{"formula": "Cl diffusion in bulk fcc Cu", "xc": "DFT-r2SCAN", "remark": "this method missed its lab check", "Ea (diffusion, incl. any defect formation) [eV]": 1.44}
{"formula": "hydrogen diffusion along the CSL heterointerface of Ir(111) and β-phase Si3N4(0001)", "case": "25:3 heterointerface supercell, azimuthal angle 30°, misfit strain of 3.2% and 3.2% accommodated in Si3N4", "xc": "DFT-r2SCAN", "remark": "this method missed its lab check; an idealized interface; some host atoms leave their sites in the lowest form", "[-101] diffusion activation energy, migration plus any defect formation [eV]": 1.32, "[1-21] diffusion activation energy, migration plus any defect formation [eV]": 1.32, "change in diffusion activation energy from bulk to boundary (direction of lowest activation energy) [eV]": 1.02, "ΔQ + E_seg for the direction of lowest activation energy, with ΔQ = Qgb − Q_bulk [eV]": -1.01}
{"formula": "diffusion of Zn along the coincidence interface between Rh(111) and N-terminated TiN(111)", "case": "16:13 heterointerface supercell, azimuthal angle 13.9°, misfit strain of -0.4% and -0.4% accommodated in TiN", "xc": "RPBE", "remark": "the same calculation in r2SCAN missed its lab check; an idealized interface", "[-101] diffusion activation energy, migration plus any defect formation [eV]": 1.73, "[1-21] diffusion activation energy, migration plus any defect formation [eV]": 1.73, "change in diffusion activation energy from bulk to boundary (direction of lowest activation energy) [eV]": -1.51, "ΔQ + E_seg for the direction of lowest activation energy, with ΔQ = Qgb − Q_bulk [eV]": -1.88}
{"formula": "Cu diffusion along the coincidence interface of Ru(0001) with TiN(001)", "case": "16:11 heterointerface supercell, azimuthal angle 4.3°, misfit strain of 3.1% and -0.2% accommodated in TiN", "xc": "DFT-r2SCAN", "remark": "this method missed its lab check; an idealized interface", "[2-1-10] diffusion activation energy, migration plus any defect formation [eV]": 3.31, "[01-10] diffusion activation energy, migration plus any defect formation [eV]": 3.31, "change in diffusion activation energy from bulk to boundary (direction of lowest activation energy) [eV]": -1.44, "ΔQ + E_seg for the direction of lowest activation energy, with ΔQ = Qgb − Q_bulk [eV]": -2.75}
{"formula": "B diffusion along the Σ9 (221)[1-10] symmetric tilt grain boundary in fcc Rh", "xc": "DFT-r2SCAN", "remark": "this method missed its lab check", "[1-10] diffusion activation energy, migration plus any defect formation [eV]": 0.37, "[11-4] diffusion activation energy, migration plus any defect formation [eV]": 2.43, "change in diffusion activation energy from bulk to boundary (direction of lowest activation energy) [eV]": -1.79, "ΔQ + E_seg for the direction of lowest activation energy, with ΔQ = Qgb − Q_bulk [eV]": -2.87}
{"formula": "Ge migration along the coincidence-lattice interface of Cu(111) with Si-terminated 3C-SiC(111)", "case": "13:9 heterointerface supercell, azimuthal angle 13.9°, misfit strain of -1.4% and -1.4% accommodated in SiC", "xc": "RPBE", "remark": "the same calculation in r2SCAN missed its lab check; an idealized interface", "[-101] diffusion activation energy, migration plus any defect formation [eV]": 1.62, "[1-21] diffusion activation energy, migration plus any defect formation [eV]": 1.62, "change in diffusion activation energy from bulk to boundary (direction of lowest activation energy) [eV]": 0.10, "ΔQ + E_seg for the direction of lowest activation energy, with ΔQ = Qgb − Q_bulk [eV]": -0.29}
{"formula": "Zn solute diffusion in the bcc Mo lattice", "xc": "DFT-r2SCAN", "remark": "this method missed its lab check", "Ea (diffusion, incl. any defect formation) [eV]": 4.35}
{"formula": "B diffusion along the coherent interface of W(001) with TiN(001)", "case": "matched at 1:1 surface cells, rotated by 0°, TiN strained by 5.9% and 5.9%", "xc": "DFT-PBEsol", "remark": "the same calculation in r2SCAN missed its lab check; an idealized interface", "[010] diffusion activation energy, migration plus any defect formation [eV]": 2.24, "[-100] diffusion activation energy, migration plus any defect formation [eV]": 2.24, "change in diffusion activation energy from bulk to boundary (direction of lowest activation energy) [eV]": 0.64, "ΔQ + E_seg for the direction of lowest activation energy, with ΔQ = Qgb − Q_bulk [eV]": -0.93}
{"formula": "S diffusion along the Σ7 (21-30)[0001] symmetric tilt grain boundary in hcp Ru", "xc": "DFT-r2SCAN", "remark": "this method missed its lab check", "[0001] diffusion activation energy, migration plus any defect formation [eV]": 1.24}
{"formula": "Cl diffusion in bulk fcc Au", "xc": "DFT-PBEsol", "remark": "the same calculation in r2SCAN missed its lab check", "Ea (diffusion, incl. any defect formation) [eV]": 0.88}
{"formula": "Cu diffusion along the Σ13 (510)[001] symmetric tilt grain boundary in fcc Al", "xc": "DFT-PBEsol", "remark": "the same calculation in r2SCAN missed its lab check; may depend on the cell's width", "[1-50] diffusion activation energy, migration plus any defect formation [eV]": 1.47, "change in diffusion activation energy from bulk to boundary (direction of lowest activation energy) [eV]": -0.92, "ΔQ + E_seg for the direction of lowest activation energy, with ΔQ = Qgb − Q_bulk [eV]": -1.50}
{"formula": "Al diffusing along the Σ7 (321) grain boundary with symmetric tilt about [-111] in face-centred cubic Ir", "xc": "DFT-PBEsol", "remark": "the same calculation in r2SCAN missed its lab check", "[-111] diffusion activation energy, migration plus any defect formation [eV]": 2.69, "[1-45] diffusion activation energy, migration plus any defect formation [eV]": 2.88, "change in diffusion activation energy from bulk to boundary (direction of lowest activation energy) [eV]": -1.75, "ΔQ + E_seg for the direction of lowest activation energy, with ΔQ = Qgb − Q_bulk [eV]": -1.94}
{"formula": "Mo migration along the coincidence-lattice interface of Rh(111) with Si-terminated 3C-SiC(111)", "case": "4:3 heterointerface supercell, azimuthal angle 30°, misfit strain of 0.7% and 0.7% accommodated in SiC", "xc": "DFT-PBEsol", "remark": "the same calculation in r2SCAN missed its lab check; an idealized interface", "[-101] diffusion activation energy, migration plus any defect formation [eV]": 3.78, "[1-21] diffusion activation energy, migration plus any defect formation [eV]": 3.78, "change in diffusion activation energy from bulk to boundary (direction of lowest activation energy) [eV]": -0.45, "ΔQ + E_seg for the direction of lowest activation energy, with ΔQ = Qgb − Q_bulk [eV]": -0.53}
{"formula": "B diffusion along the coincidence-site-lattice interface between Rh(111) and Ta-terminated WC-structured TaN(0001)", "case": "16:13 heterointerface supercell, azimuthal angle 13.9°, misfit strain of 1.5% and 1.5% accommodated in TaN", "xc": "DFT-r2SCAN", "remark": "this method missed its lab check; an idealized interface", "[-101] diffusion activation energy, migration plus any defect formation [eV]": 1.90, "[1-21] diffusion activation energy, migration plus any defect formation [eV]": 1.90, "change in diffusion activation energy from bulk to boundary (direction of lowest activation energy) [eV]": -0.27, "ΔQ + E_seg for the direction of lowest activation energy, with ΔQ = Qgb − Q_bulk [eV]": -0.54}